PtCuZnAl (F-43m, cubic); DFT-r2SCAN; bulk modulus B: 169 GPa